Crystal, Space group, System, Method, Remark, Result
Ti6C3N2, C2/m, "(110) slab, slab thickness = 13.0 Å", DFT-HSE06, doubtful: it includes the strain energy of another functional's geometry, specific surface energy 2.97 J m-2
NaTaN2, I-42d, "oxygen replacing nitrogen (ON), 1/16 substitution", r2SCAN+D3(BJ), -, substitution energy E_sub -1.31 eV
Mg2Ti4CN, P-3m1, "phosphorus replacing carbon (PC), 1/4 substitution", vdW-DF-cx, doubtful: it includes the strain energy of another functional's geometry, substitution energy E_sub 0.83 eV
ordered GeS0.25Te0.75, Cm, -, DFT-HSE06, -, computed widest band gap in the vicinity of the Fermi level 0.507 eV; computed gap between the highest occupied and lowest unoccupied levels 0.507 eV
IrO2, P42/mnm, "rhenium replacing iridium (ReIr), 1/8 substitution", SevenNet-0 (machine-learned potential), -, substitution energy E_sub -2.07 eV
CrPt5, Cmmm, "(010) slab, slab thickness = 11.7 Å", DFT-r2SCAN, -, computed E_g 0.00 eV
K3TiTa2O9, P-3m1, "neutral oxygen vacancy (VO) (next to 1 Ta and 1 Ti), 30-atom supercell, elemental reference states", SevenNet-l3i5 (machine-learned potential), -, E_form -0.11 eV
Ti6PdAu, Pm-3, -, optB88-vdW, -, "near-Fermi-level density of states (DOS, window half-width ≈ 0.4 eV) 1.250 states/eV per atom"
LaYPd2, P4/mmm, "Ag substituting for Pd, 1 in 16", DFT-HSE06, doubtful: it includes the strain energy of another functional's geometry, substitution energy E_sub 1.34 eV
Sc7TiMo2Al6, C2, -, DFT-PBEsol, -, calculated density 4.089 g/cc; mean nearest-neighbour distance 2.789 Å; lattice parameter a 6.625 Å; cell length b 13.28 Å; unit-cell edge length c 6.612 Å; β (conventional cell) 90.23 °
La3Mo2WN6, C2/m, -, DFT-PBEsol, doubtful: it relaxed to a cell whose proportions differ from the given one's by over 8%, mean atomic volume 14.0 Å³/atom
Ag2ZnIn2S5, Cm, -, PET-OMAD-S (machine-learned potential), -, ΔH_f -0.49 eV per atom